DFT results

self-trapped holes (a peroxide at charge +2) in amorphous InGaZnO4 of low density (5.24 g/cm³), charge +2, as a peroxide ion, with O bonded to Zn at 2.12 Å, Zn at 2.17 Å, In at 2.34 Å, and O bonded to Ga at 1.86 Å, Zn at 1.97 Å
functional: r²SCAN
remark: a learned potential made the glass; the holes would rather be in the valence band
interatomic distance in the O–O bond: 1.495 Å
highest harmonic wavenumber of the defect with the host atoms frozen: 837 cm^-1
average partial charge of that oxygen from Bader analysis: -0.70 e